Computed values

At the SevenNet-0 (machine-learned potential) level, BaAg₂Sn (No. 166) shows a single-crystal elastic constant C44 of 12.55 GPa, a Poisson's ratio from the Hill-averaged bulk and shear moduli of 0.336, a v_L (polycrystal) of 2.837 km/s, a transverse wave speed c_T in a polycrystalline solid of 1.411 km/s and a Debye temperature from elastic constants of 153.3 K.
According to GGA-PBEsol, LiBeP (No. 216) has a single-crystal elastic constant C44 of 59.28 GPa, a Poisson's ratio from the Hill-averaged bulk and shear moduli of 0.190, a v_L (polycrystal) of 8.871 km/s, a transverse wave speed c_T in a polycrystalline solid of 5.489 km/s and a Debye temperature from elastic constants of 773.5 K.
At the GGA-PBEsol level, MgHfRuCu (No. 216) shows a single-crystal elastic constant C44 of 67.49 GPa, a ħω_p (directional average) of 5.321 eV, a ⟨ρλ⟩ (orientational average) of 9.323 10⁻¹⁶ Ω m², a Poisson's ratio from the Hill-averaged bulk and shear moduli of 0.363, a v_L (polycrystal) of 4.529 km/s and a transverse wave speed c_T in a polycrystalline solid of 2.099 km/s.
According to PET-OMAD-S (machine-learned potential), Au₃GaAlSb₅ (No. 160) has a single-crystal elastic constant C44 of 4.13 GPa, a Poisson's ratio from the Hill-averaged bulk and shear moduli of 0.441, a v_L (polycrystal) of 2.987 km/s, a transverse wave speed c_T in a polycrystalline solid of 0.970 km/s and a Debye temperature from elastic constants of 107.5 K.
At the PET-MAD-S 1.6 (machine-learned potential) level, Mg₂HgZnTe₄ (No. 115) shows a single-crystal elastic constant C44 of 20.93 GPa, a Poisson's ratio from the Hill-averaged bulk and shear moduli of 0.328, a v_L (polycrystal) of 3.358 km/s, a transverse wave speed c_T in a polycrystalline solid of 1.698 km/s and a Debye temperature from elastic constants of 177.1 K.
According to MACE-MPA-0 (machine-learned potential), SrPd2Ga (R-3m) has a single-crystal elastic constant C44 of 15.76 GPa, a Poisson's ratio from the Hill-averaged bulk and shear moduli of 0.306, a v_L (polycrystal) of 3.420 km/s, a transverse wave speed c_T in a polycrystalline solid of 1.808 km/s and a Debye temperature from elastic constants of 213.1 K.
According to PET-OMat-S (machine-learned potential), LuCuNO (No. 123) has a single-crystal elastic constant C44 of 77.19 GPa, a Poisson's ratio from the Hill-averaged bulk and shear moduli of 0.281, a v_L (polycrystal) of 5.402 km/s, a transverse wave speed c_T in a polycrystalline solid of 2.979 km/s and a Debye temperature from elastic constants of 434.4 K.
At the DFT-LDA level, Zn₂SnSiAs₄ (No. 121) shows a single-crystal elastic constant C44 of 51.47 GPa, a Poisson's ratio from the Hill-averaged bulk and shear moduli of 0.267, a v_L (polycrystal) of 4.846 km/s, a transverse wave speed c_T in a polycrystalline solid of 2.732 km/s and a Debye temperature from elastic constants of 320.7 K.